First-principles data

[rev-vdW-DF2//r2SCAN+rVV10] bare Cu(111), reaction HfCl4 → HfCl3* + Cl* at a full inhibitor layer of p-toluidine (bound by toluidine → C7H8N* + ½ H2; 4.0 per nm²), 1.48 nm² cell (remark: not checked against measurements; the inhibitors move aside, over an unknown barrier): reaction energy from the separated reactants to the adsorbed products = -0.02 eV
[ωB97M-V//r2SCAN+rVV10] H-passivated 4H-SiC(0001) with one H atom per top-layer Si, reaction Si-H* + Hf(NEtMe)4 → Si-NEtMe* + HfH(NEtMe)3 (Hf(NEtMe)4 = tetrakis(ethylmethylamido)hafnium), 1.56 nm² cell (remark: not checked against measurements; on the hexagonally stacked one of this polytype's two terraces): energy of the separated products relative to the separated reactants = 0.69 eV